FeIr5In4 (P4/mmm, #123) by r2SCAN meta-GGA -> single-crystal elastic constant C13 188.5 GPa, single-crystal elastic constant C33 240.7 GPa, single-crystal elastic constant C44 93.62 GPa, largest local magnetic moment (spin contribution) 3.433 μ_B, Voigt-Reuss-Hill Poisson ratio ν_VRH 0.349, polycrystalline longitudinal elastic wave velocity v_l 4.419 km/s
Cs2NiPo2 (Immm, #71), (010) face, 4.2 Å thick layer by r2SCAN meta-GGA -> mean distance to the closest neighbouring atom 3.025 Å, slab thickness d between the centres of the outermost atoms 3.566 Å, shortest nearest-neighbor distance 2.683 Å
PtAgCu6 (P4/mmm, #123), neutral vacancy on the Ag sublattice (VAg), 32 atoms per supercell, pure elements as reference by GGA-PBEsol -> defect formation enthalpy ΔH_f 1.52 eV
Ti4Co3IrAs4 (P-43m, #215) by r2SCAN+rVV10 (remark: doubtful: it includes the strain energy of another functional's geometry) -> formation energy from the elements -0.88 eV/atom
La6In2CN (Fm-3m) by PET-OMat-S (machine-learned potential) -> G_H 40.28 GPa, Young's modulus (Voigt–Reuss–Hill average) 98.32 GPa, highest phonon frequency at q = 0 for the cell used in the calculation 346.8 1/cm, mixing energy relative to La3InN and La3InC in the Pm-3m structure -4.012 meV per atom, Voigt-Reuss-Hill Poisson ratio ν_VRH 0.220, polycrystalline longitudinal elastic wave velocity v_l 4.173 km/s
WB, (100) thin film, ~10 Å thick, outermost W replaced by Fe by r2SCAN meta-GGA (remark: doubtful) -> WF 4.49 eV
Ca2LaIr (Pnma) by HSE06 hybrid DFT -> N(E) within ~0.4 eV of E_F 0.641 states/eV per atom
AgIn3 (P-6m2, #187), (11-20) face, 8.1 Å thick layer by AM05 (remark: doubtful: it includes the strain energy of another functional's geometry) -> surface energy γ 0.43 J m⁻²